AuAlS2 in R-3m
functional: r2SCAN
hole eff. mass (ab plane): 0.67 m₀
hole effective mass along c: 0.65 m₀

monoclinic Sr3CaIr2O9 in No. 14
functional: r2SCAN
elastic constant C46: -10.3 GPa

rhombohedral GaSn2Bi in No. 160
functional: r²SCAN+rVV10
remark: metallic, and in good metals electrons carry most of the heat
K/μ: 3.27
longitudinal sound velocity: 3.07 km s⁻¹
vt: 1.43 km s⁻¹
Debye velocity: 1.61 km s⁻¹
Debye characteristic temperature: 159 K
minimum lattice thermal conductivity κ_min: 0.36 W/mK

trigonal CdPtCl6 in No. 163
functional: r²SCAN+rVV10
electron eff. mass (ab plane): 8.5 m₀
c-axis electron effective mass: 3.0 m₀

NiPd6Pt in P4/mmm
functional: r2SCAN
unscreened plasma energy of the conduction electrons: 5.58 eV
lowest unscreened intraband plasma energy over electric-field directions: 5.04 eV
lowest plasmon energy: 7.70 eV
plasmonic figure of merit −ε′/ε″ at 633 nm: 1.0
solar absorptance at zero transmittance: 24 %
visible light transmittance of a 10 nm film: 23 %

cubic double perovskite Ba2CaOsO6
functional: HSE06
computed direct band gap: 1.19 eV

trigonal CaMgCu2Ge2 in No. 164
functional: r2SCAN
unscreened plasma energy of the conduction electrons: 4.80 eV
lowest unscreened intraband plasma energy over electric-field directions: 4.40 eV
lowest plasmon energy: 14.59 eV
solar absorptance at zero transmittance: 47 %
visible light transmittance of a 10 nm film: 44 %
spectral width of the hyperbolic regime: 0.00 eV

monoclinic Rh3Pt4Zn2 in No. 12
functional: r2SCAN
Drude plasma energy ħΩ_p: 2.89 eV
rms electron group velocity at EF: 2.15 ×10⁵ m/s
ρ0 × λ: 14.6 ×10⁻¹⁶ Ω m²
minimum plasma energy ħω_p: 2.39 eV
largest principal plasma frequency: 3.24 eV
ρ × λ (best axis): 12.2 ×10⁻¹⁶ Ω m²

orthorhombic Sr3Pt2Au2Ge4 in No. 71
functional: r2SCAN
first-neighbor distance r(Ge–Ge): 2.47 Å
nearest-neighbour Pt–Ge distance: 2.51 Å
nearest-neighbour Au–Ge distance: 2.55 Å
nearest-neighbour Sr–Pt distance: 3.33 Å
nearest-neighbour Sr–Au distance: 3.34 Å

orthorhombic TiW in No. 59
functional: r2SCAN
number of electrons in occupied 3d states per Ti atom: 2.9
mean energy of the filled titanium 3d states measured from the Fermi level: -1.29 eV
number of electrons in occupied 5d states per W atom: 5.1
mean energy of the filled tungsten 5d states measured from the Fermi level: -2.16 eV

monoclinic CsTlGeOSe2 in No. 12
functional: r²SCAN+rVV10
number of electrons in occupied 4p states per Se atom: 4.6
normalized first moment of the occupied Se 4p projected density of states about the VBM: -1.61 eV

KEuFeH6 in F-43m, 151Eu Mössbauer spectrum
functional: r2SCAN
Eu Mössbauer isomer shift with respect to EuF3: -10.6 mm/s
Eu quadrupole coupling constant: 6.85 mm/s
zz component of the Eu electric-field-gradient tensor in its principal axis system: 5.45 ×10²¹ V/m²
η of the EFG at Eu: 0.00

rhombohedral Y6MoO12 in No. 148
functional: r2SCAN
average electron effective mass: 8.90 m₀

rhombohedral Sr3Pd8Zn in No. 160
functional: r2SCAN
450 nm reflectance: 51 %
550 nm reflectance: 53 %
633 nm reflectance: 59 %
650 nm reflectance: 60 %

tetragonal VW4Si10 in No. 139
functional: r2SCAN
ε2^inter(0.5 eV): 18
ε2^inter(0.75 eV): 9.3
ε2^inter(1 eV): 7.6
ε2^inter(1.25 eV): 7.7
ε2^inter(1.5 eV): 7.9
ε2^inter(2 eV): 9.6

monoclinic K2Zn2TeO6 in No. 12
functional: r²SCAN shifted to the HSE06 gap
refractive index in the long-wavelength limit: 1.76
electronic dielectric constant: 3.11
optical constant n at 589 nm: 1.79
optical anisotropy Δn in the long-wavelength limit: 0.064
optical birefringence at 589 nm: 0.068
Abbe number (νd): 45